| Formula | Symmetry | Method | 450 nm reflectance [%] | 550 nm reflectance [%] | 633 nm reflectance [%] | 650 nm reflectance [%] |
|---|---|---|---|---|---|---|
| Ag-Au-Ga compound AgAu10Ga2 | #69 | r2SCAN | 58 | 69 | 75 | 75 |